Computed values

Calculations on a P atom (in ClP; bonded to Cl, and to 2 O of the surface) of the adsorbed product of the step O-H* + O-PCl2* → (O)2PCl* + HCl (earlier: PCl3 binds at O-H and loses Cl as HCl) on amorphous SiO2 surface with OH at an areal density of 4.1 nm⁻² (areal coverage of 0.69 per square nanometer) with PBEsol ΔSCF on r²SCAN+rVV10 geometries (remark: not checked against measurements; one small patch, and a learned potential made the glass; the surface is metastable, as it has a lower form; the product may have lower forms) yield a P 2p3/2 CLS relative to P coordinated to 3 Cl in an isolated PCl3 molecule of -0.64 eV.